Calculated properties

* a-HfO2 (6.7 OH/nm²), C atom (bonded to 3 H and Al) of intact adsorbed AlMeCl2, areal coverage of 0.84 per square nanometer: r2SCAN ΔSCF on r2SCAN+rVV10 geometries (remark: its lab check passed, but had no case like this; one small patch, and a learned potential made the glass; partly dissociated, with a bond stretched by over 18%) EB(C 1s) (adsorbate-free surface E_vac = 0, calibrated to one experimental line) 287.51 eV